Simulation summary

- monoclinic HfO2 in P21/c, La on Hf's site next to interstitial H, charge -1, spin 1/2, about C1 symmetry, nucleus: Hf with 7 O at 2.07 to 2.27 Å, 3.15 Å from the atom with the most spin: DD-PBE0 on HSE06 geometries (remark: hardly checked against measurements for such a metal; this charge is never the stable one; the orbital term is left out, and may be large; the isotropic part lacks core polarization) isotropic hyperfine coupling constant of ¹⁷⁷Hf -18.7 MHz, axial hyperfine constant b of hafnium-177 with A∥ = a + 2b 6.72 MHz